crystal; symmetry; functional; bulk elastic modulus [GPa]
NbAlPb₂O₆; I4/m; Hartree-Fock; 197
Zr4MgSiC2; P-6m2; PBEsol; 114
Zn5SeTe4; Imm2; PET-OMat-S (machine-learned potential); 44
BiMgRb; P4/nmm; PBEsol; 20
TiSiP₂; Pm; PET-OMAD-S (machine-learned potential); 126
TiVSi; I4/mmm; MACE-MPA-0 (machine-learned potential); 138
MoNb₅; Cmmm; PBEsol; 195
Bi₂AuNi; P3̄m1; PBEsol; 95
SrLaRu2Sn2; P4mm; MACE-MPA-0 (machine-learned potential); 49
In₄AgNi; P4/mmm; PBEsol; 75
RhZrLiSi; F4̄3m; PBEsol; 157
stannite Cu2HgSiTe4; I-42m; r²SCAN; 54
CdNaRbSe₂; I4̄m2; SevenNet-0+D3(BJ) (machine-learned potential); 23
In₂Al₃ZnCa₃; P6̄2m; SevenNet-0 (machine-learned potential); 46
Al₄ZnCdO₈; F4̄3m; PBEsol; 193
InBi₂ScO₆; R3; PBEsol; 106